Simulation summary

Task: estimate the DD-RSH-CAM with spin-orbit coupling result for HgZn3O4 (space group Pmn21).
Answer: computed smallest vertical gap relative to the band gap Eg, both from DD-RSH-CAM 0.00 eV

Task: estimate the DD-RSH-CAM with spin-orbit coupling result for Ca2Hf7O16 (space group R-3).
Answer: computed smallest vertical gap relative to the band gap Eg, both from DD-RSH-CAM 0.03 eV

Task: estimate the DD-RSH-CAM with spin-orbit coupling result for In7Te10 (space group R32).
Answer: computed smallest vertical gap relative to the band gap Eg, both from DD-RSH-CAM 0.00 eV

Task: estimate the DD-RSH-CAM with spin-orbit coupling result for PbB2Se4 (space group P2_1/c).
Answer: computed smallest vertical gap relative to the band gap Eg, both from DD-RSH-CAM 0.34 eV

Task: estimate the DD-RSH-CAM result for zabuyelite (lithium carbonate) (space group C2/c).
Answer: computed smallest vertical gap relative to the band gap Eg, both from DD-RSH-CAM 0.12 eV

Task: estimate the DD-RSH-CAM with spin-orbit coupling result for CdZnGe2As4 (space group I-4).
Answer: computed smallest vertical gap relative to the band gap Eg, both from DD-RSH-CAM 0.00 eV

Q: What does DD-RSH-CAM with spin-orbit coupling give for tin diselenide (space group P2_1/c)?
A: The computed smallest vertical gap relative to the band gap Eg, both from DD-RSH-CAM is 0.00 eV.

Q: What does DD-RSH-CAM with spin-orbit coupling give for Ti3MgLa2Ca2O12 (space group P1)?
A: The computed smallest vertical gap relative to the band gap Eg, both from DD-RSH-CAM is 0.00 eV.

Q: What does DD-RSH-CAM with spin-orbit coupling give for In4As3P (space group Pmm2)?
A: The computed smallest vertical gap relative to the band gap Eg, both from DD-RSH-CAM is 0.00 eV.

Q: What does DD-RSH-CAM with spin-orbit coupling give for ScGeSe3 (space group R-3)?
A: The computed smallest vertical gap relative to the band gap Eg, both from DD-RSH-CAM is 0.22 eV.

Q: What does DD-RSH-CAM with spin-orbit coupling give for SnCd2SiP4 (space group I-4)?
A: The computed smallest vertical gap relative to the band gap Eg, both from DD-RSH-CAM is 0.00 eV.

Q: What does DD-RSH-CAM with spin-orbit coupling give for ZnAg2SiTe4 (space group I-4)?
A: The computed smallest vertical gap relative to the band gap Eg, both from DD-RSH-CAM is 0.00 eV.